Within hybrid DFT (HSE06), Mn₂S₆Ti (0001) in No. 164 (top layer S, then Mn, S and S, from the bulk band edges) is found to have an ionization energy of 6.0 eV.

The nitrogen-nitrogen pair (N_O–N_O) in hexagonal lanthanum(III) oxide was studied in PBE0 (remark: a level of N_O–N_O may be missing), where its transition level above valence band (+3/+2) equals 2.77 eV and its transition level above valence band (+2/-2) equals 3.40 eV.

Within r2SCAN with HSE06 band edges, a silicon substitutional on boron in BO₉Tb₃W in No. 173 (in the growth that favours it most) is found to have a formation energy with Fermi level in mid gap of 1.72 eV.

Within DFT (r2SCAN), B₃La₂Na₃O₉ (010) in No. 38 (top layer LaB, then O, from the bulk band edges) is found to have an ionization energy of 4.1 eV.

The (001) surface plane of litidionite (CuKNaO₁₀Si₄) (top layer 2 O, then NaCu) was studied in DFT (r2SCAN), where its empty surface states below conduction bottom equals 0.75 eV and its tensile surface stress averaged over directions equals -0.7 N/m.

Mn₃O₁₀Sr₄ in No. 64 was studied in r2SCAN+U, where its calculated least direct gap equals 2.60 eV.

Within r2SCAN with HSE06 band edges, a dysprosium substitutional on silver in Ag₂AlGaO₄ in No. 164 (remark: further charges may be stable) is found to have a unpaired electrons outside 4f shells (charge +2) of 0.00, a unpaired electrons outside 4f shells (charge +1) of 1 and a unpaired electrons outside 4f shells (charge 0) of 0.00.

Within r2SCAN+rVV10 with HSE06 band edges, an antimony interstitial in AsGa₄Sb₃ in No. 121 (remark: further charges may be stable) is found to have a transition level above valence band (+1/-1) of 0.46 eV and a transition level below conduction band (+1/-1) of 0.41 eV.

Within r2SCAN+U, B₂FeInO₆ (21̄1̄6) in No. 148 (top layer O, then B, O, O, O, FeIn and O) is found to have a filled surface states above valence top of 0.32 eV and a tensile surface stress averaged over directions of 0.7 N/m.

A magnesium-on-tantalum antisite defect in corundum-type Mg₄O₉Ta₂ was studied in r2SCAN with HSE06 band edges (remark: further charges may be stable), where its unpaired electrons (charge +2) equals 3, its unpaired electrons (charge +1) equals 0.00, its unpaired electrons (charge -2) equals 1 and its unpaired electrons (charge -3) equals 0.00.

La₃NOSe₂ (001) in No. 12 (top layer Se, then La) was studied in DFT (r2SCAN), where its surface energy equals 0.5 J/m2.

The (121) surface of GdScS3 in Pnma (ending in S over 2 S, S and S) was studied in DFT (r2SCAN), where its moment within spheres of topmost atoms (Gd) equals 6.97 μB.

A fluorine substitutional on oxygen in zirconium oxide in No. 29 (site 4a at 0.13 0.43 0.36) was studied in r2SCAN with HSE06 band edges (remark: further charges may be stable), where its zero phonon line (hole capture at charge 0) equals 4.91 eV, its relaxation energy (hole capture at charge 0) equals 0.79 eV, its mean phonon energy (hole capture at charge 0) equals 66 meV, its lower bound on the Huang Rhys factor (hole capture at charge 0) equals 11.9, its classical barrier to nonradiative capture (hole capture at charge 0) equals 5.41 eV and its emission peak if radiative (hole capture at charge 0) equals 4.13 eV.

The magnesium-calcium pair (Mg_Ga–Ca_Ga) in monoclinic gallia was studied in hybrid DFT (HSE06), where its transition level above valence band (0/-1) equals 1.04 eV, its transition level below conduction band (0/-1) equals 3.14 eV, its transition level above valence band (-1/-2) equals 1.15 eV and its transition level below conduction band (-1/-2) equals 3.03 eV.

Within hybrid DFT (HSE06), C2S (010) in No. 14 (top layer Ca, then O, O, Ca and O, from the bulk band edges) is found to have an ionization energy of 5.8 eV.

Within DFT (r2SCAN), a neutral missing lutetium atom in BiLuO₄ in No. 15 (Lu-rich) is found to have a formation energy of 14.1 eV.